We ran optB88-vdW//rev-vdW-DF2 on MoCl4(ads) → MoCl3(ads) + Cl(ads) on Mo(110) at a CO precoverage of 10.7 nm⁻² (lateral cell area: 1.12 nm²) (remark: the same calculation in rev-vdW-DF2 missed its lab check on clean surfaces' barriers; the saddle has no imaginary mode on a rigid slab) and found that its transition-state energy relative to the gas-phase reactant is -0.49 eV.
We ran rev-vdW-DF2 on the elementary step *Si3H8 → *SiH3SiHSiH3 + *H on Si-terminated C54-TiSi2(111) in the presence of 4.4 preadsorbed CH3CH(CH3)O per nm² (lateral cell area: 1.36 nm²) (remark: this method missed its lab check on clean surfaces' barriers; the layer has a lower arrangement that the search missed; the surface itself rearranges; counts from the reactant's rearranged layer; the top may be too high, as its layer is in a higher form than the reactant's; the search may have missed a lower arrangement of the layer) and found that its transition-state energy relative to the gas-phase reactant is 1.68 eV.
We ran r2SCAN+rVV10//rev-vdW-DF2 on the reaction [CH3][N]1[SiH]2[N]([CH3])[C]12[CH3]* → cyclo[C(CH3)N(CH3)SiHN(CH3)]* on Ni/Si-terminated NiSi(010) (axes b < a < c) (remark: the same calculation in rev-vdW-DF2 missed its lab check; it probably has a faster way to split; an earlier saddle may be higher; further bonds break past the saddle; the top lies below the separated reactants or products) and found that its transition-state energy relative to the gas-phase reactant is -3.84 eV.
We ran rev-vdW-DF2 on the dissociation of adsorbed SiCl4 into adsorbed SiCl3 and Cl on the Ta-covered, Si-terminated TaSi2(10-12) surface (17.7 Ta nm⁻²) (lateral cell area: 1.53 nm²) (remark: this method missed its lab check on clean surfaces' barriers; the layer has a lower arrangement that the search missed; the surface itself rearranges; the path may rise further; only an estimate, as no saddle converged; further bonds break past the saddle) and found that its transition-state energy relative to the gas-phase reactant is -0.79 eV.
We ran RPBE//rev-vdW-DF2 on Hf–Cp bond cleavage in CpHf(N(CH3)2)3* yielding Hf(N(CH3)2)3* and surface-bound Cp on the Hf/N termination of HfN(100) (remark: a much lower path may exist; only an estimate, as no saddle converged) and found that its transition-state energy relative to the gas-phase reactant is 1.77 eV.
When the reaction RuO4* → RuO3* + O* on Ru/Si-terminated CsCl-type RuSi(110) precovered with 12.3 O per nm² (0.97 nm² cell) is calculated with optB88-vdW//rev-vdW-DF2 (remark: the same calculation in rev-vdW-DF2 missed its lab check on clean surfaces' barriers; the layer has a lower arrangement that the search missed; the barrier may be too high, as the path starts above the reactants' lowest state; the surface itself rearranges; the layer rearranges into a higher form than its reference, and a lower one may exist; the search may have missed a lower arrangement of the layer; may include a further rebuilding of the surface; any barrier to entering the layer is left out; an earlier saddle may be higher), the transition-state energy relative to the gas-phase reactant is -3.98 eV.
We ran RPBE//rev-vdW-DF2 on HCHO(ads) → HCO(ads) + H(ads) on Rh(111) at a F precoverage of 11.9 nm⁻² (lateral cell area: 1.01 nm²) (remark: the barrier may be too high, as the path starts above the reactants' lowest state; any barrier to entering the layer is left out; only an estimate, as no saddle converged) and found that its transition-state energy relative to the gas-phase reactant is 1.26 eV.
We ran optB88-vdW//rev-vdW-DF2 on the dissociation of adsorbed NbBr5 into adsorbed NbBr4 and Br on the Cl-covered, Si-terminated NbSi2(10-12) surface (7.8 Cl nm⁻²) (lateral cell area: 1.53 nm²) (remark: the same calculation in rev-vdW-DF2 missed its lab check on clean surfaces' barriers; the layer has a lower arrangement that the search missed; the surface itself rearranges; the layer rearranges into a higher form than its reference, and a lower one may exist; any barrier to entering the layer is left out) and found that its transition-state energy relative to the gas-phase reactant is -0.09 eV.
When CH3OH(ads) → CH2OH(ads) + H(ads) on Ru(0001) at a CH3 precoverage of 5.9 nm⁻² (lateral cell area: 1.02 nm²) is calculated with r2SCAN+rVV10//rev-vdW-DF2 (remark: the same calculation in rev-vdW-DF2 missed its lab check on clean surfaces' barriers; any barrier to entering the layer is left out), the transition-state energy relative to the gas-phase reactant is 0.12 eV.
When the reaction Si2Cl6* → SiCl2SiCl3* + Cl* on Si-terminated CoSi2(111) precovered with 2.7 Me-amd per nm² (1.49 nm² cell, Me-amd: N,N'-dimethylacetamidinate) is calculated with RPBE//rev-vdW-DF2 (remark: the layer has a lower arrangement that the search missed; the barrier may be too low, as DFT didn't follow the whole path), the transition-state energy relative to the gas-phase reactant is 1.12 eV.
When the dissociation of adsorbed Al(CH3)2Cl into adsorbed Al(CH3)2 and Cl on N(CH3)2-precovered Al/Sc-terminated Al3Sc(111) (4.3 N(CH3)2/nm²) (lateral cell area: 1.16 nm²) is calculated with RPBE//rev-vdW-DF2 (remark: the barrier may be far too high, as the path may not begin at the reactant's lowest pose; the surface itself rearranges; the layer rearranges into a higher form than its reference, and a lower one may exist; a lower path, on which other bonds change too, may exist; any barrier to entering the layer is left out), the transition-state energy relative to the gas-phase reactant is 2.00 eV.
When the Mo3Si(110) surface reaction SiHCl3* → SiCl3* + H* (Si-terminated slab, 8.9 at./nm² of preadsorbed Si) (lateral cell area: 1.35 nm²) is calculated with RPBE//rev-vdW-DF2, the transition-state energy relative to the gas-phase reactant is 1.12 eV.